DFT results

* SiTeZr (space group P4/nmm, tetragonal), neutral Si_Te, 24 atoms per supercell, pure elements as reference: PBEsol formation energy 1.30 eV
* PdTaNbS6 (space group Cm), sheet, 1 layer: r2SCAN+rVV10 work function 5.71 eV
* As₂BGa₂Sb (space group P3m1, trigonal): HSEsol calculated band gap 1.41 eV
* lanthanum yttrium oxide (La₄Y₂O₉) (space group C2/m, monoclinic): r²SCAN calculated smallest direct gap 4.439 eV